Computed values

* Cu7Ni5 in Cmmm, No. 65: optB88-vdW computed band gap 0.00 eV